DFT results

1. famatinite-type Cu3AsSe4, phosphorus incorporated on the selenium sublattice, sublattice concentration 1/16: SOGGA density of states within about 0.4 eV of the Fermi level 0.387 states/eV per atom
2. Hf4Co7Ge6 in Im-3m, Nb substituting for Co (6-fold site), 1 in 14: MS0 density of states within about 0.4 eV of the Fermi level 0.499 states/eV per atom
3. trigonal TiWCo8Al2 in #156, neutral titanium antisite on the cobalt site (site 2 of 4), 36-atom supercell: PBEsol density of states within about 0.4 eV of the Fermi level 1.217 states/eV per atom, spin polarisation near the Fermi level -10.16 %, net spin moment of the cell 8.536 μB, largest spin moment on one atom 0.908 μB
4. Heusler ScCu2Ga, hafnium incorporated on the scandium sublattice, sublattice concentration 1/8: r²SCAN+D3(BJ) density of states within about 0.4 eV of the Fermi level 0.287 states/eV per atom
5. rhombohedral SrSi2 in #166: r2SCAN density of states within about 0.4 eV of the Fermi level 0.153 states/eV per atom
6. gamma-TiAl: PBEsol density of states within about 0.4 eV of the Fermi level 0.906 states/eV per atom
7. B2 PdCu in Pm-3m, Hf substituting for Cu, 1 in 16: WC density of states within about 0.4 eV of the Fermi level 0.535 states/eV per atom
8. W5Mo4 in I4/mmm: r2SCAN density of states within about 0.4 eV of the Fermi level 0.496 states/eV per atom
9. rhombohedral Sc3Ti5N8 in #166, oxygen incorporated on the nitrogen sublattice (next to 3 Sc and 3 Ti), doped with 12.5% oxygen: PBEsol density of states within about 0.4 eV of the Fermi level 0.366 states/eV per atom
10. Ge2BiGaTe5 in R3m, neutral Bi vacancy, 36-atom cell: HSE06 (remark: doubtful) density of states within about 0.4 eV of the Fermi level 0.371 states/eV per atom
11. hexagonal Zr4GaC2P in #187: r2SCAN density of states within about 0.4 eV of the Fermi level 0.361 states/eV per atom
12. V6Cr2Mo3In in Immm: PBEsol density of states within about 0.4 eV of the Fermi level 0.821 states/eV per atom, shear modulus (Hill average) 72.29 GPa, Young's modulus (Hill average) 195.2 GPa, highest zone-centre vibration of the computed cell 322.3 cm⁻¹, energy of mixing from V6Cr5In and V6Mo5In in the Immm structure 4.118 meV/atom, Poisson's ratio (Hill average) 0.350
13. tetragonal TiCoNi6 in #123, manganese incorporated on the nickel sublattice (site 2 of 2), sublattice concentration 1/24: GAM density of states within about 0.4 eV of the Fermi level 1.010 states/eV per atom, spin polarisation near the Fermi level -69.66 %, net spin moment of the cell 19.01 μB, largest spin moment on one atom 3.387 μB
14. trigonal Ti2S3 in #163, neutral native titanium interstitial, 40-atom supercell: LDA density of states within about 0.4 eV of the Fermi level 0.727 states/eV per atom
15. Ta4VMoC4 in P-1, Zr substituting for Ta (site 2 of 2), 1 in 12: HSE06 (remark: doubtful: the cell isn't fully relaxed) density of states within about 0.4 eV of the Fermi level 0.404 states/eV per atom
16. hexagonal ordered Hf0.75Zr0.25N in #187, sulfur incorporated on the nitrogen sublattice (next to 6 Hf), sublattice concentration 1/16: r2SCAN density of states within about 0.4 eV of the Fermi level 0.250 states/eV per atom
17. tetragonal TiIrCo2 in #123, zirconium incorporated on the titanium sublattice, sublattice concentration 1/8: LDA density of states within about 0.4 eV of the Fermi level 1.244 states/eV per atom
18. tetragonal Au2In3Sb in #115, gallium incorporated on the gold sublattice, sublattice concentration 1/8: PBEsol density of states within about 0.4 eV of the Fermi level 0.377 states/eV per atom
19. rhombohedral V2Nb3Ta2C7 in #160: HLE17 density of states within about 0.4 eV of the Fermi level 0.498 states/eV per atom
20. cubic MnGa12 in #204: PBEsol density of states within about 0.4 eV of the Fermi level 0.363 states/eV per atom, spin polarisation near the Fermi level -1.29 %, largest spin moment on one atom 0.493 μB
21. trigonal AuCu5Sn3Bi3 in #156, iron incorporated on the copper sublattice (site 1 of 5), sublattice concentration 1/15: AM05 density of states within about 0.4 eV of the Fermi level 0.450 states/eV per atom, spin polarisation near the Fermi level -11.78 %, net spin moment of the cell 2.633 μB, largest spin moment on one atom 2.378 μB
22. orthorhombic NbMoPt2Al4 in #25: HSEsol density of states within about 0.4 eV of the Fermi level 0.466 states/eV per atom
23. monoclinic Ge2SiC in #6: optB88-vdW density of states within about 0.4 eV of the Fermi level 0.073 states/eV per atom
24. tetragonal CoNi2AuN in #123: PBEsol density of states within about 0.4 eV of the Fermi level 1.132 states/eV per atom, spin polarisation near the Fermi level -42.27 %, largest spin moment on one atom 1.302 μB